{"compound": "Co₇NiP₄", "space_group": "Pm", "method": "DFT-PBE", "maximum site-projected spin moment [μ_B]": 0.010}
{"compound": "wurtzite beryllium selenide", "method": "DFT-PBEsol", "calculated minimum vertical band gap [eV]": 3.958, "measured": "BeSe (zincblende, F-43m): smallest direct gap 5.5 eV (direct gap at zone centre)"}
{"compound": "Cu₃AgBr₄", "space_group": "P4̄3m", "method": "SCAN", "average electron effective mass [m₀]": 0.18}
{"compound": "Ce2NiSi3", "space_group": "P-6m2", "method": "PET-OMat-S (machine-learned potential)", "volume [Å³ per atom]": 19.2}